Calculated properties

Crystal  Symmetry  Case  Method  Remark  Result
ZnGaInO4  -  O knock-on, layered, Ga/Zn-ordered structure, axes b < a < c, bonded to 2 Ga and 2 Zn, 182-atom cell at 0 K, kicked along [1 -0.3 -0.75], 42° from pointing at a bonded neighbour, on a line that passes 0.3 Å from the O atom 2.6 Å ahead, one trajectory after a recoil of 24.8 eV  r²SCAN molecular dynamics  may be off, as a trajectory didn't conserve energy well  PKA displacement magnitude Δr(t = 2.6 fs) 0.45 angstrom; PKA displacement magnitude Δr(t = 3.91 fs) 0.66 angstrom; PKA displacement magnitude Δr(t = 5.93 fs) 0.97 angstrom; PKA displacement magnitude Δr(t = 8.1 fs) 1.26 angstrom; PKA displacement magnitude Δr(t = 12.36 fs) 1.75 angstrom; PKA displacement magnitude Δr(t = 18.45 fs) 2.21 angstrom
atomic Cl adsorbed on Al-terminated D023-ZrAl3(110)  -  -  r²SCAN+rVV10//rev-vdW-DF2  the same calculation in rev-vdW-DF2 missed its lab check on binding energies  Gibbs adsorption energy within the harmonic approximation at 200 °C and 10 Pa -3.18 eV; Gibbs adsorption energy within the harmonic approximation at 300 °C and 10 Pa -2.98 eV; Gibbs adsorption energy within the harmonic approximation at 400 °C and 10 Pa -2.78 eV
thermal ALD of TiAl on Al-terminated γ-TiAl(110) from TiCpCl3, then Al(CH3CH(CH2)CH3)3  -  doses: 10 Pa for 2 s then 100 Pa for 10 s, with 5 s purges  a mean-field microkinetic model on optB88-vdW//rev-vdW-DF2 (worse than guessing on published processes)  this model missed its lab check; the model has no sink for the precursor's carbon, so any that stays limits growth; saturation is unsure, as dense layers rebuild the surface; no growth of TiAl, with solid TiC favoured; that may be false, as this functional puts deposition too far uphill  net growth per cycle (GPC) of Al at 100 °C 0.00 atoms/nm²; net growth per cycle (GPC) of Ti at 100 °C 0.00 atoms/nm²; net growth per cycle (GPC) of Al at 300 °C 0.00 atoms/nm²; net growth per cycle (GPC) of Ti at 300 °C 0.00 atoms/nm²
quartz (SiO2)  No. 154  Ga-Na pair (Ga(Si)–Na(i)), in its lowest form at each charge  HSE06  not checked against measurements  defect relaxation volume for q = 0 26.6 Å³; rate of change of formation energy with (001) in-plane biaxial tensile strain at charge 0 -126 meV/%; strain sensitivity of the defect formation energy under [100] uniaxial tensile stress, signed minimum over orientations (q = 0) -88 meV/%; strain derivative of the defect formation energy for uniaxial stress along [100] (tensile strain positive), charge state 0, maximum over defect orientations -41 meV/%
amorphous In-Ga-Zn oxide (In:Ga:Zn = 3:1:1)  -  O atom (bonded to 2 In and 2 Ga; 2.80 Å from the defect) at an O vacancy (charge +2; the missing O was bonded to 1 In and 2 Ga; nearest metals Ga at 2.1 Å, Ga at 2.2 Å, In at 2.8 Å, In at 3.4 Å and In at 3.5 Å)  r²SCAN  not checked against measurements; a learned potential made the glass; without the cell's charged background, about 0.2 eV higher per unit of positive charge; with the core hole its sign may differ  initial-state O 1s core-level shift (CLS) from the mean O binding energy in the defect-free film 0.57 eV; O 1s binding energy shift in the initial-state approximation, relative to the same atom without the defect 0.23 eV
Ru at the coincidence interface of Ir(111) with β-Si3N4(0001)  -  one solute atom per 1.60 nm², matched at 25:3 surface cells, rotated by 30°, Si3N4 strained by 3.2% and 3.2%  PBEsol  the same calculation in r2SCAN missed its lab check; an idealized interface, with no sites tried inside the Si3N4; the fracture surfaces are metastable  Rice-Wang ΔW_sep per solute, solute retained on the cleaved Ir surface (< 0 embrittling) -0.02 eV
pristine Ru(0001)  -  C atom (bonded to O and 2 C; one of 3 alike) of intact adsorbed Ru(acac)3, coverage 0.63 per nm²  PBEsol ΔSCF on r²SCAN+rVV10 geometries  not checked against measurements; partly dissociated, with a bond stretched by over 18%  XPS chemical shift of C 1s vs. C bonded to 4 H in CH4(g) (adsorbate-free surface work function added) 0.31 eV
c-BN  -  Zn on B's site, net spin 2 μB at charge +1 and 1 μB at charge 0  HSE06  such values missed their lab check  emission FWHM at 0 K for electron capture in charge state +1 0.47 eV
amorphous In-Ga oxide (In:Ga = 2:1)  -  In atom (with a share of the trapped electrons; neighbours O at 2.10, 2.17, 2.27 and 2.37 Å; nearest metal In at 2.97 Å; 1.59 Å from the defect) at an O vacancy with one H 4.1 Å away (charge -1; as H on metal; the missing O was bonded to 1 In and 2 Ga; the metals nearest to the vacant site are In at 1.6 Å, In at 1.6 Å, In at 2.9 Å, In at 3.2 Å and Ga at 3.5 Å)  r²SCAN  such values missed their lab check, which had only other elements; a learned potential made the glass; metals trap two of the electrons, and in HSE06 such forms are almost never as stable as charge +1  ¹¹⁵In quadrupolar coupling constant C_Q 172 MHz; η (EFG) 0.28
glassy LaAlO3  -  reaction Al-O + HF → Al-F + H-O of one molecule with one Al-O bond, at one 1.76 Å bond picked for a low product, with the attacked Al bonded to 4 O, and the leaving O to 2 Al and 1 La at angles of 95° and 121° to the bond, in the product  r²SCAN+rVV10  a learned potential made the glass; other bonds change too; the molecule falls apart with no barrier; the attacked bond doesn't fully break  Al···O separation of the attacked centre and the leaving atom 1.96 angstrom; distance of the molecule's fluorine atom from the attacked aluminum atom 1.81 angstrom; distance between the F of the molecule and the transferred H 2.58 angstrom; O(leaving)–H(transferred) distance 1.02 angstrom
interstitial N at the Σ5 (310)[001] symmetric tilt grain boundary in bcc Mo  -  one N atom per 0.31 nm² of boundary, pulled along its normal at 0 K with the lateral lattice held, 52-site bicrystal 5.2 Å across at its narrowest with boundaries 13 Å apart, strain counted from the clean bicrystal's length  r²SCAN  not fully relaxed  max. cavity radius r_max (to nearest nucleus, ε = 15%) 3.1 angstrom; maximum sideways shift between adjacent atoms at a strain of 15% 2.4 angstrom
Ga_Si near the Si3N4/Al0.25Ga0.75N polar-face interfaces  -  4.0 Å into the amorphous Si3N4 from interface 1, the metal face, (0001), of Al0.25Ga0.75N against Si3N4, at a site bonded to 4 N  HSE06  one site in one model; its rebonding leaves an atom further out short of a bond  integrated spin density in charge state +1 0.00 μB; d(Ga–N), shortest bond of the Ga atom, q = +1 1.842 angstrom; IAO partial charge on Ga (charge state +1) 0.90 e
vacuum-separated Hf0.5Zr0.5O2 (011) slab containing 8 cation layers and constructed from the monoclinic structure (space group P21/c)  -  Hf and Zr in alternate planes, with 1 HF taken up on each face per 38 Å² cell  r²SCAN+rVV10  not checked against measurements; sensitive to the arrangement of H  vertical distance from cation layer 1 to cation layer 2, counted from the face where the vacuum level is higher 1.415 angstrom; vertical distance from cation layer 2 to cation layer 3, counted from the face where the vacuum level is higher 2.206 angstrom; vertical distance from cation layer 3 to cation layer 4, counted from the face where the vacuum level is higher 1.517 angstrom; vertical distance from cation layer 4 to cation layer 5, counted from the face where the vacuum level is higher 2.163 angstrom; vertical distance from cation layer 5 to cation layer 6, counted from the face where the vacuum level is higher 1.518 angstrom; vertical distance from cation layer 6 to cation layer 7, counted from the face where the vacuum level is higher 2.202 angstrom
t-phase ZrO2 (P42/nmc) with 6.25% Tb (cation-site basis) and 1.56% compensating O vacancies (O-site basis)  -  stress-free, one quasi-random Zr30Tb2O63 cell  r²SCAN  the same calculation in r2SCAN+rVV10 missed its lab check  energy relative to the polar o-phase (Pca2_1) 4.1 meV per formula unit
gas-phase protolysis Ru(Me-amd)2(CO)2 + H2O2 → Ru(Me-amd)(OOH)(CO)2 + HMe-amd  -  HMe-amd: N,N'-dimethylacetamidine, Me-amd: N,N'-dimethylacetamidinate  transition-state theory with Eckart tunneling on ωB97M-V//ωB97X-D3(BJ)  this method missed its lab check on rates  base-10 logarithm of the high-pressure-limit probability of reaction per collision at 100 °C -9.8; base-10 logarithm of the high-pressure-limit probability of reaction per collision at 200 °C -9.0; base-10 logarithm of the high-pressure-limit probability of reaction per collision at 300 °C -8.4; base-10 logarithm of the high-pressure-limit probability of reaction per collision at 400 °C -7.9
zinc-blende CdTe  F-43m  Mo on Cd's site, net spin 3 μB at charge +1 and 4 μB at charge 0  HISS  this method missed its lab check  (+/0) CTL above the VBM 0.84 eV; (+/0) CTL below the CBM 1.01 eV
amorphous In-Ga-Zn-O (In:Ga:Zn = 2:1:3)  -  O atom (bonded to 1 In, 1 Ga and 1 Zn at 1.85 to 2.13 Å), defect-free, quenched sample 7  LAK on r²SCAN geometries  such values missed their lab check; a learned potential made the glass  ¹⁷O QCC (C_Q) 4.99 MHz
Ni substituting for Al at the coincidence interface of Al3Sc(111) with two sheets of graphene  -  one solute atom per 0.87 nm², matched at 3:16 surface cells, rotated by 30°, graphene strained by 1.8% and 1.8%  rev-vdW-DF2  the same calculation in r2SCAN missed its lab check; an idealized interface, with no sites tried inside the graphene  solute-induced change in the work of separation per solute atom in the Rice-Wang model, solute on the Al3Sc side after fracture (negative = embrittling) 0.03 eV
fourth transition state for breaking the Si-O bond of SiF3-OSiH3 by OH⁻ in water, with SiF3-OSiH3 as a cluster model of SiO2  -  4 further explicit waters, etchant at 1 mol/L, associative path; at this point: H transfer  ωB97M-V/SMD//B3LYP-D4  -  WBI(Si–O_leaving) 0.43; IAO partial charge of the central Si 1.92 e; leaving-oxygen IAO charge -0.92 e
pre-reaction complex of the gas-phase protolysis NbBr5 + HN(CH3)2 → Nb(N(CH3)2)Br4 + HBr  -  singlet  PBE0-D3(BJ)//ωB97X-D3(BJ)  not checked against measurements  enthalpy change from the free reactants at 298 K -110.2 kJ mol⁻¹
monoclinic ZrO2  -  Ti-Y pair (Ti(Zr)–Y(Zr)), charge 0, spin 1/2, about C1 symmetry, nucleus: O with 3 Zr at 2.05 to 2.17 Å, 2.7 Å from the atom with the most spin  HSE06  a lower, rearranged state exists  spin-up minus spin-down p occupation in the atom's PAW sphere 0.031 electrons
ZnO (P63mc) with Ti on 1.39% of the Zn sites (5.9×10²⁰ cm⁻³)  -  periodic array of neutral dopants, at the undoped r2SCAN lattice, no spin-orbit coupling  r²SCAN  the same calculation in HSE06 missed its lab check; the Fermi level is uncertain  EF − EV 2.412 eV; upward shift of the absorption onset energy 1.317 eV
cubic ordered Ga0.75Al0.25P  No. 215  Ru dopant on a Ga site (Ru(Ga)), an ordered alloy  r²SCAN  this charge state isn't settled  QTAIM charge of the Ru atom with the defect in the -1 charge state 0.17 e
reaction Ni(tmeda)Cl* → NiCl* + tmeda* on Ni(111)  -  tmeda: tetramethylethylenediamine  r²SCAN+rVV10//rev-vdW-DF2  the same calculation in rev-vdW-DF2 missed its lab check; only an estimate, as no saddle converged  ETS − EIS, with the adsorbed reactant as initial state 1.31 eV
otherwise clean InSb(110)  -  reaction H2(g) + CH3* → H* + CH4(g) (exchange with a surface group; the molecule's H atom bonds to the surface group's C atom, and the rest of the molecule stays on the surface) at a surface In atom, a neighbouring Sb bears H, 1.80 nm² cell  r²SCAN+rVV10  -  TS distance between the H and C atoms that become bonded 1.48 angstrom; TS bond length of the H–H bond that is cleaved 0.98 angstrom; transition-state interatomic distance of the In–C bond broken in the reaction 2.41 angstrom; lower bound on the imaginary frequency of the transition state 1087 1/cm
silicon at the coincidence-lattice interface of iridium (111) with the aluminum-terminated (0001) face of α-phase Al2O3  -  one solute atom per 0.77 nm², matched at 3:1 surface cells, rotated by 30°, Al2O3 strained by -1.1% and -1.1%  r²SCAN  not checked against measurements; an idealized interface, with no sites tried inside the Al2O3; the cell's two interfaces act on each other across the thin layer  E_seg,min (from a bulk Ir substitutional site, negative if bound) -1.55 eV
bare InAs(110)  -  O atom (in CH3O; bonded to C, and to In of the surface) of the adsorbed product of the step MeOH → OMe* + H* (MeOH dissociates at a bond to H), coverage 0.64 per nm²  r²SCAN on r²SCAN+rVV10 geometries  the product may have lower forms  Bader atomic charge q(O) in the electronic ground state -1.18 e; Bader charge of O with the core hole (hole charge included) -0.71 e; number of electrons gained by the adsorbate on core-hole formation from Bader analysis, which overestimates the charge transfer 0.31
gaseous AuCl(PMe3)  -  name: chloro(trimethylphosphine)gold  CCSD(T)//ωB97X-D3(BJ)  not checked against measurements; the ion is at best metastable; a dipole-bound anion wouldn't show in this basis  electron affinity (adiabatic, anion in loosely held pieces) -0.57 eV
cubic AlRu  No. 221  Ru vacancy (V(Ru)) diffusion, self-diffusion, rich limits set by the pure elements or spontaneous vacancies, ignoring other compounds  PBEsol on r²SCAN geometries  the same calculation in r2SCAN missed its lab check; diffusion in real samples may be far faster  activation energy of diffusion with equilibrium vacancies, Ru-rich 4.07 eV; activation energy of diffusion with equilibrium vacancies, Al-rich 2.82 eV
a-In-Ga-O (cation ratio In:Ga = 1:5)  -  O atom (neighbours Ga at 1.83 Å (which has 5 O), Ga at 2.00 Å (5 O), In at 2.08 Å (6 O); 2.41 Å from the defect) at interstitial H (charge -1; as H on metal; nearest metals Ga at 1.5 Å, Ga at 2.7 Å, Ga at 2.8 Å, Ga at 2.9 Å and Ga at 3.1 Å)  r²SCAN  not checked against measurements; a learned potential made the glass; usually not the lowest form at this charge; without the cell's charged background, about 0.2 eV higher per unit of positive charge; with the core hole its sign may differ  initial-state O 1s core-level shift (CLS) from the mean O binding energy in the defect-free film -0.08 eV; O 1s binding energy shift in the initial-state approximation, relative to the same atom without the defect -0.46 eV
sapphire (Al2O3)  -  C-Ga pair (C(O)–Ga(Al)), charge +1, spin 1/2, about C1 symmetry  PBEsol on HSE06 geometries  this charge is never the stable one  total aluminum spin population 0.08 electrons; total carbon spin population 0.61 electrons; total gallium spin population 0.03 electrons; total oxygen spin population 0.28 electrons
substitutional zinc (Zn_Hf) near the interface in an amorphous HfO2-on-InGa3Zn2O8 stack, both layers amorphous  -  0.9 Å into the amorphous HfO2 from interface 2, at a site bonded to 6 O  TASK  one site in one model; shallow levels aren't counted  lowest-formation-energy charge state with the Fermi level at the valence band edge of amorphous InGa3Zn2O8 0.00 e; stable charge state at the CBM of amorphous InGa3Zn2O8 -2 e